Compound & Space group & System & Method & Remark & Result \\
\hline
Al2O3(0001) (α phase, bare surface) & - & band of the Mo-O stretch of O bonded to two Al and Mo (mixed with the skeletal bend at Al bonded to six O; one mode per cell) at the reacting site after the step MoF6 → MoF5* + F*, slab model with a cell area of 1.4 nm² & rev-vdW-DF2 & such values missed their lab check in r2SCAN+rVV10; the product may have lower forms & harmonic frequency ω 773 cm⁻¹ \\
C & Fd-3m & Ge on C's site next to Mg on C's site, net spin 1 μB at charge +1 and 0 μB at charge 0 & HSE06 + one-dimensional multiphonon theory & it has rearranged away from the named sites; from an extrapolated curve; other routes probably dominate; depends on where the coupling is taken; such values missed their lab check badly, and real capture can be far faster & hole capture cross-section σ_p at room temperature via direct multiphonon emission, defect charge q = 0 before capture 3.6e-16 cm²; hole capture cross-section σ_p at 150 K via direct multiphonon emission, defect charge q = 0 before capture 3.7e-16 cm²; hole capture cross-section σ_p at 450 K via direct multiphonon emission, defect charge q = 0 before capture 4.7e-16 cm²; C_p (300 K, direct multiphonon capture, defect charge q = 0 before capture) 5.4e-09 cm³/s; activation energy of the hole capture cross section near 300 K for charge state 0 0.01 eV \\